First-principles data

Formula, Symmetry, Theory, Density of states within about 0.2 eV of the Fermi level [states/eV per atom]
tetragonal CrW₄Nb₅, P4/mmm, GGA-PBEsol, 0.717